crystal; case; functional; remark; energy relative to AbA BaaB stacking [meV per unit cell]; interlayer spacing between the facing atomic planes [Å]
bilayer of GaSe-type Ga2SSe (S-Ga-Ga-Se from the bottom) on H-MoTe2 in AbA CbbC stacking; stacking written from the bottom layer up, anion sites capitalized, lattice mismatch fully accommodated by strain; rev-vdW-DF2; "not checked against measurements; sensitive to the choice of valence shells"; 8.99; 3.306